{"compound": "Y3Pd4Zn4", "space_group": "Immm", "method": "DFT-r2SCAN", "remark": "metallic, and in good metals electrons carry most of the heat", "Pugh's ratio B/G": 4.90, "compressional wave velocity [km s⁻¹]": 4.12, "transverse speed of sound [km s⁻¹]": 1.65, "average sound velocity [km s⁻¹]": 1.87, "ΘD [K]": 209, "lower limit of lattice thermal conductivity [W/m·K]": 0.58}